{"formula": "KAuSe2", "sg": "P4/mbm", "case": "valence-band holes", "xc": "r2SCAN+SOC", "remark": "The undoped crystal's own electrons and holes change the coefficient by 10 μV/K or more up to 10¹⁹ per cm³ at 900 K, and the second set's often at heavier doping and lower temperature too. Those values, of which some even have their sign reversed, hang on the gap, and on giving electrons and holes the same relaxation time. r2SCAN usually makes a gap too narrow. HSE06 gives these bands a gap of 1.60 eV", "highest power factor over relaxation time (300 K) [×10¹⁰ W/(m K² s)]": 7.6, "highest power factor over relaxation time (600 K) [×10¹⁰ W/(m K² s)]": 27, "highest power factor over relaxation time (900 K) [×10¹⁰ W/(m K² s)]": 44}
{"formula": "AgIn2SbTe2", "sg": "I-4m2", "case": "electrons", "xc": "r2SCAN+SOC", "remark": "The undoped crystal's own electrons and holes change the coefficient by 10 μV/K or more up to 10¹⁸ per cm³ at 300 K, up to 10¹⁸ at 600 K and up to 10¹⁹ at 900 K, and the second set's often at heavier doping and lower temperature too. Those values hang on the gap, and on giving electrons and holes the same relaxation time. r2SCAN usually makes a gap too narrow. HSE06 gives these bands a gap of 0.28 eV", "highest power factor over relaxation time (300 K) [×10¹⁰ W/(m K² s)]": 1.4, "highest power factor over relaxation time (600 K) [×10¹⁰ W/(m K² s)]": 9.1, "highest power factor over relaxation time (900 K) [×10¹⁰ W/(m K² s)]": 25}